When ordered GaP0.8Sb0.2 in Cm, monoclinic is calculated with hybrid DFT (HSE06), the volume per atom is 21.9 Å3/atom.